DFT results

TlBi2CuSe4 [R3m], element: Cu, temperature: 600, vacancies: 0 by PET-MAD, by classical dynamics (remark: an upper limit) -> log10 of Cu's tracer diffusion coefficient (or its upper limit) at 600 K in the perfect crystal, in dynamics under a universal potential -5.65 cm²/s, log10 of Cu's ionic conductivity (or its upper limit) at 600 K in the perfect crystal, in dynamics under a universal potential -1.42 S/cm